Calculated properties

Formula & Symmetry & System & Theory & Result \\
\hline
TiWNi2Si2 & P21/m & at 5 GPa & r2SCAN & lattice parameter a 6.041 angstrom; b 3.597 angstrom; c lattice constant 6.882 angstrom; density 9.003 g/cm³; average nearest-neighbor distance 2.351 angstrom; minimum first-shell distance around W 2.543 angstrom \\
CBr2Se4 & Pna21 & -1.5% uniaxial strain along [010] & HSE06+D3 & calculated E_g^dir 2.624 eV; strain energy 0.091 meV atom⁻¹; applied uniaxial stress (σ > 0 for tension) -0.073 GPa \\
Ga2CrTeO8 & Cmmm & - & LDA (VWN) & net magnetic moment μ 0.2 μ_B/atom \\
Y2O & P-3m1 & - & LDA & calculated band gap E_g 0.0 eV \\